DFT results

Calculations on potassium lithium bismuth arsenide (K2Li4BiAs) (Pmm2) with HSE06 yield a highest zone-centre vibration of the computed cell of 429.8 cm⁻¹ and an energy of mixing from KLi2Bi and KLi2As in the Pmmn structure of 11.86 meV/atom.
With LDA, we obtain for In4NPSbAs (I-4) a highest zone-centre vibration of the computed cell of 494.6 cm⁻¹ and an energy of mixing from In4NPAs2 and In4NPSb2 in the I-4 structure of -3.913 meV/atom.